compound	case	functional	result
transition structure for formation of SiHBr3 and BH2Br via gas-phase ligand exchange of SiBr4 with BH3	reaction path with 2S+1 = 1	ωB97X-D3(BJ)	B-Br distance (forming bond) 2.09 Å; B-Br Mayer bond order (forming bond) 0.78
abstraction BBr3(g) + H(g) → BBr2(g) + HBr(g)	-	ωB97X-D3(BJ)	B-Br distance (reacting bond in the first reactant) 1.89 Å; B-Br Mayer bond order (reacting bond in the first reactant) 1.38; Hirshfeld charge on the B in the first reactant 0.09 e